DFT results

Crystal	System	Functional	Remark	Result
individual Ni atom on the (100) surface of Pd	-	transition-state theory on r2SCAN+rVV10 with PBEsol's prefactor	this method missed its lab check on barriers; the slab's magnetism may be an artefact	single-path hopping rate in the most favourable direction at 25 °C 0.0063 s⁻¹; single-path hopping rate in the most favourable direction at 100 °C 5.9 s⁻¹; single-path hopping rate in the most favourable direction at 250 °C 14000 s⁻¹; single-path hopping rate in the most favourable direction at 400 °C 1.1e+06 s⁻¹
bare Si0.5Ge0.5(100) in the p(2×2) buckled-dimer reconstruction	O atom (bonded to O, and to Si of the surface) of intact adsorbed O2, adsorbed at a surface density of 0.82 × 10¹⁴ per cm²	r2SCAN ΔSCF on r2SCAN+rVV10 geometries	one random arrangement of the alloy; at best metastable, as a reacted form is lower; less sure, as electrons probably drifted into a level that the hole pulls down	O 1s binding energy (referenced to the vacuum level of the adsorbate-free surface, calibrated to one measured line) 536.39 eV
Zn2SnO4 (P4122) with Si replacing 6.25% of the Zn atoms, i.e. 1.5×10²¹ Si atoms per cm³	periodic neutral impurity centers of point group 2, first coordination shell of 4 O, pristine r2SCAN lattice vectors, non-SOC calculation	LAK on r2SCAN geometries	not checked against measurements; another form is close in energy, and other methods may prefer it	energy shift of the top of the valence band on doping, with the cores of the host atoms lined up -0.073 eV; Bloch spectral weight of the VB edge 86 %; Si contribution to the valence band maximum 0.0 %; shift of the conduction band minimum on doping, referenced to the host atomic cores -0.205 eV; CBM spectral weight 96 %; atom-projected weight of Si at the conduction band edge EC 1.5 %
WSi2(112) (tetragonal, Si termination) with Pd on one top-plane Si site	-	rev-vdW-DF2	metastable, as the impurity lies lower away from the site	height of Pd relative to the top atomic plane of the clean surface 0.26 Å; off-center displacement of Pd 0.28 Å; shortest Pd–Si distance 2.52 Å; shortest Pd–W distance 2.73 Å; q_Bader(Pd) -0.39 e; largest host-lattice atomic displacement u_max 0.15 Å
(100)-oriented silicon (2×1 surface, 1 NH2 + 1 H on each dimer, all NH2 on one side of the dimer row)	etch step (*Si)2(*SiH)Si(NH2) + HCl(g) → (*Si)2SiCl(NH2) + *SiH2 (HCl breaking the Si-Si dimer bond), simulation cell of 1.18 nm²	transition-state theory on RPBE//r2SCAN+rVV10	r2SCAN+rVV10 missed its lab check on barriers; a higher saddle may lie on the way; a proton is already shared or passed in the adsorbed state	log10 of the forward rate constant (s⁻¹) at 25 °C, starting from the adsorbed reactant -6.7
NH3* → NH2* + H* on EtCp-precovered Ir(211) (1.6 EtCp/nm²)	in-plane cell area 1.82 nm²	rev-vdW-DF2	not checked against measurements	reaction energy at infinite separation of the adsorbed species -0.75 eV
Ru(10-10) with 1.1 Cl/nm² on the terrace	etch step *RuCl + *Cl → RuCl2(g) (the Ru is an adatom, and takes Cl from the terrace), surface area of 0.92 nm² per cell	r2SCAN+rVV10	not checked against measurements; r2SCAN+rVV10's magnetism here may be an artefact; the saddle may be that of another motion	activation barrier 0.45 eV; activation energy of the reverse reaction, measured from the adsorbed products 0.16 eV
bare Al(111) surface	ordered monolayer of the phosphonic acid C12H27O3P (R-PO(OH)2 → RPO3* + H2, R = dodecyl), grafting density 4.84 molecules/nm², 1 per simulation cell	rev-vdW-DF2	this kind of calculation missed its lab check; the molecules pull a cation off the surface, and may etch it	monolayer thickness (top atom of the uncoated surface to top atom of the molecules, excluding H) 16.5 Å